Calculated properties

compound, symmetry, case, theory, result
Zn3SnS2Se2, Cmmm, -, DFT-PBEsol, density of electronic states g(E) within roughly 0.2 eV on either side of the Fermi level 0.165 states/eV per atom; isotropic shear modulus μ (Hill approximation) 35.95 GPa; E_Hill 93.62 GPa; ν_VRH 0.302; polycrystalline P-wave velocity 4.636 km/s; vt (polycrystal) 2.470 km/s
MgZn2SeTe2, "Imm2, no. 44", -, DFT-PBEsol, mean atomic volume 28 Å^3/atom
ordered In0.5Ga0.25Al0.25As0.75P0.25, "Cm, no. 8", +2% biaxial strain parallel to (001), DFT (r2SCAN), frequency of the lowest Γ-point optical mode (negative values denote imaginary frequencies) 56.22 cm⁻¹
CaCdCu4O6, "Pmm2, no. 25", +3% biaxial strain parallel to (100), hybrid DFT (HSE06), density of electronic states g(E) within roughly 0.4 eV on either side of the Fermi level 0.208 states/eV per atom; strain energy 7.574 meV/atom; mean in-plane stress σ∥ (positive = tensile) 3.246 GPa